Task: estimate the r2SCAN+rVV10 result for MoO2Br2 adsorbed on bare Co(0001) (0.84 nm² cell) (remark: the adsorbed molecule has a nearly broken bond).
Answer: shortest adsorbate–surface Mo–Co distance (Mo of the adsorbate, Co of the surface) 2.41 Å, shortest adsorbate–surface O–Co distance (O of the adsorbate, Co of the surface) 1.98 Å, shortest adsorbate–surface Br–Co distance (Br of the adsorbate, Co of the surface) 2.50 Å, maximum relative elongation of the molecule's Mo–Br bonds on adsorption 21 % and Bader charge of the adsorbate -1.15 e